zinc-blende ZnS (F-43m); LAK (remark: doubtful: it includes the strain energy of another functional's geometry); energy relative to the P3m1 structure -0.32 meV/atom
TeAsI (P21/m, No. 11); DFT-LDA (remark: doubtful: it includes the strain energy of another functional's geometry); energy relative to the P3m1 structure 15.47 meV/atom
HfTaZr (I4mm, No. 107); r2SCAN meta-GGA (remark: doubtful); energy relative to the P3m1 structure 53.07 meV/atom
2H-silicon carbide (P63mc, No. 186), initial structure: wurtzite; DFT (PBEsol); energy relative to the P3m1 structure 2.86 meV/atom
ordered Si0.5Sn0.5 (P63mc, No. 186); SCAN (remark: doubtful: it includes the strain energy of another functional's geometry); energy relative to the P3m1 structure 18.29 meV/atom
AuPbBi (Fddd); r2SCAN meta-GGA (remark: doubtful); energy relative to the P3m1 structure 36.35 meV/atom
wurtzite cadmium sulfide, initial structure: wurtzite; WC (remark: doubtful: it includes the strain energy of another functional's geometry); energy relative to the P3m1 structure -2.04 meV/atom
PbHgSe2 (R-3m); WC (remark: doubtful: it includes the strain energy of another functional's geometry); energy relative to the P3m1 structure 1.21 meV/atom